First-principles data

Formula & Space group & Case & Functional & Remark & Result & experiment \\
\hline
BScN₂ & P-4m2, #115 & - & PET-OMAD-S (machine-learned potential) & - & lowest optical phonon frequency at Γ (imaginary shown as negative) 186.3 cm^-1 & - \\
CaTiO3 & P4mm & - & PET-MAD-S 1.6 (machine-learned potential) & doubtful: it relaxed to a cell whose proportions differ from the given one's by over 8% & lowest optical phonon frequency at Γ (imaginary shown as negative) 136.6 cm^-1 & - \\
ZrO₂ & P4₂/nmc, #137 & -1.5% biaxial strain in the (110) plane & GGA-PBE & - & lowest optical phonon frequency at Γ (imaginary shown as negative) 97.68 cm^-1; average high-frequency dielectric constant 5.523; orientationally averaged refractive index in the long-wavelength limit 2.350 & ZrO2 (tetragonal, P42/nmc): refractive index 2.05 (film, visible region, approximate); unstrained ZrO2 (tetragonal, P42/nmc): electronic permittivity 4.9 (average over directions) \\
ordered GaP₀.₅As₀.₅ & Pmn2₁, #31 & - & r²SCAN & - & lowest optical phonon frequency at Γ (imaginary shown as negative) 79.04 cm^-1; average high-frequency dielectric constant 10.36; orientationally averaged refractive index in the long-wavelength limit 3.218 & - \\
Ni2ZnGe & Fm-3m & at 1.5 GPa & r²SCAN & - & lowest optical phonon frequency at Γ (imaginary shown as negative) 152.5 cm^-1 & - \\
Li₂VCoS₄ & C2/m, #12 & - & SevenNet-0 (machine-learned potential) & - & lowest optical phonon frequency at Γ (imaginary shown as negative) -90.39 cm^-1 & - \\
BeZnS₂ & R3m, #160 & +1% biaxial strain in the (0001) plane & GGA-PBEsol & - & lowest optical phonon frequency at Γ (imaginary shown as negative) 110.4 cm^-1; average high-frequency dielectric constant 5.709; orientationally averaged refractive index in the long-wavelength limit 2.389; signed birefringence (nε − nω) 0.019 & - \\
ZnPtAs₂ & R3m, #160 & - & MACE-MPA-0 (machine-learned potential) & - & lowest optical phonon frequency at Γ (imaginary shown as negative) 37.47 cm^-1 & - \\